With HSE06, we obtain for RhScNaAs in F-43m, No. 216 a theoretical band gap of 0.10 eV.
With r2SCAN+rVV10, we obtain for SnPtPdO6 in R3, No. 146 a theoretical band gap of 1.77 eV.
With PBE, we obtain for vacancy-ordered double perovskite Rb2GeCl6 a formation energy of -1.42 eV/atom.
Calculations on SnCo2LiO6 in C2/m, No. 12 with PBE yield a volume of 11.9 Å³/atom.